Simulation summary

1. antifluorite dimagnesium silicide: optB88-vdW calculated lowest direct band-gap energy E_dir 1.896 eV; vs measured: smallest direct gap = 2.17 eV
2. N4Ti3Zr (#65), +3% axial strain along [100] at fixed cross-section: r²SCAN DOS within ~0.4 eV of EF 0.407 states/eV per atom, strain energy per atom 13.17 meV/atom, stress along the uniaxial loading direction (positive for tension) 13.68 GPa
3. SnSi7C8 (Cm), -4.5% uniaxial strain along [001]: GFN1-xTB (tight binding) harmonic average of the effective mass of holes over crystal directions 1.234 m_e
4. H4Pb (#63), at the lattice parameters of SnH4: PBE DOS within ~0.2 eV of EF 0.162 states/eV per atom